DFT results

Compound; Symmetry; Theory; Remark; Result
monoclinic hafnium zirconium tantalum selenide (HfZrTa₂Se₈); P2/m, monoclinic; r2SCAN+D3(BJ); -; "shortest Zr nearest-neighbour distance 2.668 Å; maximum distance from Zr to its first-shell neighbors 2.678 Å"
monoclinic cobalt hafnium zirconium silicide (Co₄HfZrSi₄); C2/m, monoclinic; GGA-PBE; -; "shortest Zr nearest-neighbour distance 2.889 Å; maximum distance from Zr to its first-shell neighbors 3.054 Å"
monoclinic hafnium zirconium nitride (HfZr₂N₃); C2/m, monoclinic; r²SCAN; -; "shortest Zr nearest-neighbour distance 2.264 Å; maximum distance from Zr to its first-shell neighbors 2.334 Å"
monoclinic zirconium titanium vanadium nitride (ZrTiV₂N₄); P2/m, monoclinic; r²SCAN; doubtful; "shortest Zr nearest-neighbour distance 2.197 Å; maximum distance from Zr to its first-shell neighbors 2.199 Å"
cubic CoZrF₆; -; r²SCAN; doubtful: the cells may differ in a second way, such as a distortion that only some of them made, so their differences needn't come from the stated change; shortest Zr nearest-neighbour distance 2.013 Å
monoclinic zirconium titanium palladium silicide (Zr₂TiPdSi₄); Pm, monoclinic; GGA-PBE; -; "shortest Zr nearest-neighbour distance 2.660 Å; maximum distance from Zr to its first-shell neighbors 3.352 Å"
monoclinic Hf₃ZrC₂N₂; C2/m, monoclinic; GGA-PBE; -; "shortest Zr nearest-neighbour distance 2.329 Å; maximum distance from Zr to its first-shell neighbors 2.331 Å"
monoclinic intermetallic ZrNb₅; P2/m, monoclinic; GGA-PBE; -; "shortest Zr nearest-neighbour distance 2.936 Å; maximum distance from Zr to its first-shell neighbors 3.420 Å"
monoclinic zirconium palladium nickel silicide (ZrPdNi₂Si₄); Pm, monoclinic; GGA-PBEsol; -; "shortest Zr nearest-neighbour distance 2.660 Å; maximum distance from Zr to its first-shell neighbors 3.314 Å"
monoclinic intermetallic LuZr; Cm, monoclinic; GGA-PBEsol; -; "shortest Zr nearest-neighbour distance 3.129 Å; maximum distance from Zr to its first-shell neighbors 3.380 Å"
monoclinic ZrTi₃Si₃Ge; Pm, monoclinic; r²SCAN; -; "shortest Zr nearest-neighbour distance 2.634 Å; maximum distance from Zr to its first-shell neighbors 2.944 Å"
monoclinic ZrTi₅N₄O₆; Cm, monoclinic; GGA-PBE; -; "shortest Zr nearest-neighbour distance 2.010 Å; maximum distance from Zr to its first-shell neighbors 2.269 Å"
ZrTi3Si4; P21/m; r²SCAN; -; "shortest Zr nearest-neighbour distance 2.642 Å; maximum distance from Zr to its first-shell neighbors 2.853 Å"
monoclinic zirconium tungsten titanium silicide (ZrW₂TiSi₄); Pm, monoclinic; GGA-PBEsol; -; "shortest Zr nearest-neighbour distance 2.562 Å; maximum distance from Zr to its first-shell neighbors 2.740 Å"
monoclinic zirconium niobium tungsten carbide (Zr₂NbWC₄); C2/m, monoclinic; r²SCAN; -; "shortest Zr nearest-neighbour distance 2.314 Å; maximum distance from Zr to its first-shell neighbors 2.329 Å"
monoclinic hafnium zirconium nitride (HfZr₅N₆); Cm, monoclinic; GGA-PBEsol; -; "shortest Zr nearest-neighbour distance 2.267 Å; maximum distance from Zr to its first-shell neighbors 2.296 Å"